Q: What does PBEsol give for rhombohedral CuScO₂ (remark: doubtful)?
A: The conduction-band effective mass is 0.65 m0.